DFT results

Within DFT (r2SCAN), the Ti-Ni-Ga-Bi compound Ti$_{2}$Ni$_{2}$GaBi (#122) is found to have an elastic constant C$_{11}$ of 228 GPa, an elastic constant C$_{12}$ of 85.3 GPa, an elastic constant C$_{13}$ of 81.9 GPa, an elastic constant C$_{33}$ of 224 GPa, an elastic constant C$_{44}$ of 71.8 GPa and an elastic constant C$_{66}$ of 72.7 GPa.

Cr$_{2}$O(PO$_{4}$) (#15) was studied in r2SCAN+U, where its modulus of elasticity in shear equals 80.2 GPa, its modulus of elasticity equals 207 GPa, its Poisson ratio equals 0.29, its ρ equals 3.99 g/cc, its bulk modulus under hydrostatic loading equals 158 GPa and its universal elastic anisotropy (A$_{U}$) equals 0.37.

hafnium indium nitride (Hf$_{4}$InN) (#10) was studied in DFT (r2SCAN), where its Hf 5d partial density of states at the Fermi level per eV per Hf atom equals 0.51, its In 5s partial density of states at the Fermi level per eV per In atom equals 0.010, its In 5p partial density of states at the Fermi level per eV per In atom equals 0.20 and its N 2p partial density of states at the Fermi level per eV per N atom equals 0.056.

the Zr-Ni-Bi compound Zr$_{4}$NiBi$_{2}$ (#140) was studied in DFT (r2SCAN), where its B$_{0}$ equals 86 GPa.